When F on O's site next to F on O's site in alpha-Al2O3 (space group R-3c) (charge +1, spin 1/2, about C2 symmetry, nucleus: Al with 4 O at 1.80 to 1.99 Å, with the most spin, mean of 2 alike) is calculated with HSE06 (remark: this charge is never the stable one; the isotropic part lacks core polarization), the isotropic ²⁷Al hyperfine coupling a is 610 MHz and the axial ²⁷Al hyperfine coupling b (A∥ = a + 2b) is 24.4 MHz.

We ran DD-PBE0 on HSE06 geometries on Sr at the Al position in wurtzite AlN (space group P63mc) (charge 0, spin 1/2, about Cs symmetry, nucleus: Al with 4 N at 1.85 to 1.90 Å, 1.9 Å from the atom with the most spin, mean of 2 alike) (remark: the isotropic part lacks core polarization) and found that its isotropic ²⁷Al hyperfine coupling a is -25.7 MHz and its axial ²⁷Al hyperfine coupling b (A∥ = a + 2b) is 0.69 MHz.